Pmc21 MgZnO2 doped with 1.3×10^21 cm^-3 Nb on Mg sites (6.25% substitution), periodically doped ordered alloy, neutral impurities, r2SCAN cell parameters from before doping, excluding SOC
functional: TASK on r2SCAN geometries
remark: not checked against measurements
theoretical Nb d in-gap level position (majority spin, mean) relative to the valence band maximum: 3.33 eV
theoretical bottom edge of the Nb d level (majority spin) in the gap relative to the VBM: 3.32 eV
theoretical E_top of the majority-spin Nb d gap level − E_VBM: 3.34 eV
filling fraction of the majority-spin Nb d state in the bandgap: 100 %
localization on Nb of the majority-spin Nb d level in the gap: 80 %